- PbB2ZrS3O3 [P1]: DFT-r2SCAN mean distance from S to its nearest neighbour 1.847 Å
- CuLuSrSe2S [Cmc2_1]: DFT-HSE06 mean distance from S to its nearest neighbour 2.317 Å
- Sb8Te3S9 [Pm]: r2SCAN+D3(BJ) mean distance from S to its nearest neighbour 2.508 Å, mean distance from Te to its nearest neighbour 2.873 Å
- Al2InSeS2 [C2/m]: r2SCAN+D3(BJ) mean distance from S to its nearest neighbour 2.311 Å, mean distance from Se to its nearest neighbour 2.395 Å
- Pb2Se3S [Fmm2]: DFT-r2SCAN mean distance from S to its nearest neighbour 2.242 Å
- Al2Si2S3O3 [P1]: DFT-HSE06 mean distance from S to its nearest neighbour 2.147 Å
- CuAg2C3N3Se2S [Cm]: DFT-r2SCAN mean distance from S to its nearest neighbour 1.660 Å, mean distance from Se to its nearest neighbour 1.814 Å
- K4H2SeSI2 [Pm]: DFT-r2SCAN mean distance from S to its nearest neighbour 1.346 Å, mean distance from Se to its nearest neighbour 1.469 Å
- AcLi2BSe3S [Cm]: DFT-r2SCAN mean distance from S to its nearest neighbour 1.919 Å, mean distance from Se to its nearest neighbour 2.091 Å
- NaLa2TaS4O2 [P1]: DFT-r2SCAN mean distance from S to its nearest neighbour 2.476 Å
- Sb8Te5S7 [Pm]: r2SCAN+D3(BJ) mean distance from S to its nearest neighbour 2.525 Å, mean distance from Te to its nearest neighbour 2.852 Å
- Cs2SrZn2S4 (cesium strontium zinc sulfide) [C2/m]: DFT-r2SCAN mean distance from S to its nearest neighbour 2.341 Å